Simulation summary

According to PBEsol+DMFT at 600 K, paramagnetic, Mn₃O₄ (manganomanganic oxide) [Pbcm] (double counting: following, kelvin: 600) has a PM-phase electronic gap within DMFT of 2.1 eV, a largest screened local moment along one axis from paramagnetic DMFT of 4.8 Bohr magnetons and a largest single-axis instantaneous local moment from dynamical mean-field theory of 4.86 Bohr magnetons.
According to PBEsol+DMFT at 600 K, paramagnetic, Li2MnCl4 [Fd-3m] (double counting: following, kelvin: 600) has a PM-phase electronic gap within DMFT of 5.8 eV, a largest screened local moment along one axis from paramagnetic DMFT of 4.8 Bohr magnetons and a largest single-axis instantaneous local moment from dynamical mean-field theory of 4.86 Bohr magnetons.
According to PBEsol+DMFT at 600 K, paramagnetic, ZnV2O4 [Fd-3m] (double counting: following, kelvin: 600) has a PM-phase electronic gap within DMFT of 0.4 eV, a largest screened local moment along one axis from paramagnetic DMFT of 1.9 Bohr magnetons and a largest single-axis instantaneous local moment from dynamical mean-field theory of 2.14 Bohr magnetons.
At the PBEsol+DMFT at 600 K, paramagnetic level, MnP-type iron monosulfide (double counting: following, kelvin: 600) shows a PM-phase electronic gap within DMFT of 0.7 eV, a largest screened local moment along one axis from paramagnetic DMFT of 3.7 Bohr magnetons and a largest single-axis instantaneous local moment from dynamical mean-field theory of 3.71 Bohr magnetons. In the lab, FeS (phase not stated) shows a band gap of 0.1 eV.
At the PBEsol+DMFT at 600 K, paramagnetic level, Mg₂MnO₃ [P3̄m1] (double counting: following, kelvin: 600) shows a PM-phase electronic gap within DMFT of 4.6 eV, a largest screened local moment along one axis from paramagnetic DMFT of 4.8 Bohr magnetons and a largest single-axis instantaneous local moment from dynamical mean-field theory of 4.85 Bohr magnetons.
According to PBEsol+DMFT at 600 K, paramagnetic, CsMnTiBr6 [P3m1] (double counting: following, kelvin: 600) has a PM-phase electronic gap within DMFT of 0.6 eV, a largest screened local moment along one axis from paramagnetic DMFT of 4.8 Bohr magnetons and a largest single-axis instantaneous local moment from dynamical mean-field theory of 4.84 Bohr magnetons.
At the PBEsol+DMFT at 600 K, paramagnetic level, Sr₂MgMn₂As₂O₂ [I4/mmm] (double counting: following, kelvin: 600) shows a PM-phase electronic gap within DMFT of 1.1 eV, a largest screened local moment along one axis from paramagnetic DMFT of 4.5 Bohr magnetons and a largest single-axis instantaneous local moment from dynamical mean-field theory of 4.60 Bohr magnetons.
At the PBEsol+DMFT at 600 K, paramagnetic level, VCl4 [P2/c] (double counting: following, kelvin: 600) shows a PM-phase electronic gap within DMFT of 0.0 eV, a largest screened local moment along one axis from paramagnetic DMFT of 1.1 Bohr magnetons and a largest single-axis instantaneous local moment from dynamical mean-field theory of 1.72 Bohr magnetons.
According to PBEsol+DMFT at 600 K, paramagnetic, MnGeO₃ (manganese metagermanate) [R3c] (double counting: following, kelvin: 600) has a PM-phase electronic gap within DMFT of 2.7 eV, a largest screened local moment along one axis from paramagnetic DMFT of 4.9 Bohr magnetons and a largest single-axis instantaneous local moment from dynamical mean-field theory of 4.87 Bohr magnetons.
According to PBEsol+DMFT at 600 K, paramagnetic, thiospinel CoRh₂S₄ [Fd3̄m] (double counting: following, kelvin: 600) has a PM-phase electronic gap within DMFT of 0.7 eV, a largest screened local moment along one axis from paramagnetic DMFT of 2.7 Bohr magnetons and a largest single-axis instantaneous local moment from dynamical mean-field theory of 2.79 Bohr magnetons.
According to PBEsol+DMFT at 600 K, paramagnetic, SrCoGe2O6 [R3] (double counting: following, kelvin: 600) has a PM-phase electronic gap within DMFT of 4.1 eV, a largest screened local moment along one axis from paramagnetic DMFT of 2.9 Bohr magnetons and a largest single-axis instantaneous local moment from dynamical mean-field theory of 2.90 Bohr magnetons.
According to PBEsol+DMFT at 600 K, paramagnetic, Sr₃Cr₂O₈ [C2/c] (double counting: following, kelvin: 600) has a PM-phase electronic gap within DMFT of 0.0 eV, a DMFT mass enhancement of 2.1, a Sommerfeld parameter γ per f.u. in dynamical mean-field theory (DMFT) of 81.0 mJ/(mol K²), a largest screened local moment along one axis from paramagnetic DMFT of 1.0 Bohr magnetons and a largest single-axis instantaneous local moment from dynamical mean-field theory of 1.80 Bohr magnetons.